Crystal & Case & Theory & Remark & Result \\
\hline
CH$_{2}$CHCH(a) → C$_{2}$H$_{2}$(a) + CH$_{2}$(a) at the Si-terminated CoSi$_{2}$(111) surface & - & harmonic transition-state theory on optB88-vdW//rev-vdW-DF2 & the same calculation in rev-vdW-DF2 missed its lab check on barriers & log₁₀ of the forward rate constant k$_{f}$ (s⁻¹) at 200 °C 2.9; log₁₀ of the forward rate constant k$_{f}$ (s⁻¹) at 300 °C 4.6; log₁₀ of the forward rate constant k$_{f}$ (s⁻¹) at 400 °C 5.9; log10 k$_{b}$ (s⁻¹ per site, unit coverages) at 300 °C 4.4 \\
a-Si$_{3}$N$_{4}$ with an areal density of 4.3 per nm² for NH$_{2}$ and 4.3 per nm² for NH & RuO4 adsorbed on a full inhibitor layer of pivalic acid (bound by tBuCOOH + NH2* → C5H9O2* + NH3; 3.4 per nm²), less one molecule per cell,, 1.16 nm² cell & transition-state theory on r2SCAN+rVV10 & not checked against measurements; one patch of a glass that a learned potential made; the slab has a lower form; with estimated vibrations & Arrhenius activation energy for molecular desorption (250 °C) 0.64 eV; lg(A/s⁻¹) for desorption of the undissociated molecule, T = 250 °C 15.4; log10 of the molecular desorption rate constant in s⁻¹ at 150 °C 7.8; log10 of the molecular desorption rate constant in s⁻¹ at 250 °C 9.3; log10 of the molecular desorption rate constant in s⁻¹ at 350 °C 10.2 \\
an extra N atom in amorphous Ti37Al27C36 & in one cell, at the most stable site, with nearby atoms Al 1.92, Al 1.93, Ti 2.13, Ti 2.15, Ti 2.20 Å away & DFT-r2SCAN & a learned potential made the glass & vibration frequency of the softest of the three nitrogen modes in a static host 350 cm^-1; N vibrational frequency (host atoms fixed, middle of three modes) 530 cm^-1; ω$_{max}$ of the three N vibrational modes in the frozen-host approximation 550 cm^-1 \\
bixbyite In$_{2}$O$_{3}$ & Cu$_{\mathrm{In}}$ defect, in its lowest form at each charge & DFT-HSE06 & the spin is unsure; the supercell may bias an open shell's anisotropy; not checked against measurements & P$_{min}$ (q = +1, E$_{F}$ at VBM), lowest principal value of the elastic dipole tensor P$_{ij}$ (P > 0 for expansion) -8.3 eV; second-largest principal value of the elastic dipole tensor P$_{ij}$ at q = +1 with the Fermi level at the valence band edge (positive sign for expansion) -7.5 eV; maximum eigenvalue of the elastic dipole tensor P$_{ij}$ for q = +1 and E$_{F}$ = E$_{VBM}$ (positive = expansive) -4.8 eV \\
gaseous NiHCl⁺ & rearranged, cation of: chlorohydridonickel & ωB97M-V//ωB97X-D3(BJ) & - & ground-state spin multiplicity (2S + 1) 2 \\
hydrogenated amorphous silicon carbonitride (a-SiCN:H, 39 at.% H, Si$_{36}$N$_{22}$C$_{28}$H$_{54}$ cell) & reaction Si-N + HBr → Si-Br + H-N of one molecule with one Si-N bond, at one 1.79 Å bond picked for a low product, with the attacked Si bonded to 4 N, and the leaving N to 3 Si at angles of 112° and 127° to the bond & r2SCAN+rVV10 & not checked against measurements; the glass is a bond-switching model & pre-reactive complex energy relative to the separated reactants (free molecule and empty glass) -0.38 eV \\
RhCl(PF₃)₂(ads) on C₂H₅-precovered Rh(111) with a C₂H₅ areal density of 5.1 × 10^14 cm⁻² & 1.57 nm² cell & rev-vdW-DF2 & this method missed its lab check on clean surfaces; it may split as it lands & weakening of adsorption relative to the clean surface (positive if weaker) 1.49 eV \\
indium zinc oxide (amorphous, 1 In per 2 Zn) & metal with a share of the trapped electrons at interstitial H (charge -1; with two electrons trapped on metals) & DFT-r2SCAN & such values missed their lab check; a learned potential made the glass; most sites may ionize in a larger cell; most sites are probably less stable than at charge +1 & magnitude of the ⁶⁷Zn quadrupole coupling constant C_Q, averaged over 4 sites where the metal is Zn 17.9 MHz; 4-site minimum of the magnitude of C_Q = eQV_zz/h for Zn-67 where the atom in question is Zn 14.8 MHz; ⁶⁷Zn NMR quadrupolar coupling magnitude abs(C_Q), highest of 4 Zn sites 22.9 MHz; spread (1 s.d.) in the absolute value of the nuclear quadrupole coupling constant C_Q of ⁶⁷Zn among 4 sites where the atom is zinc 3.5 MHz \\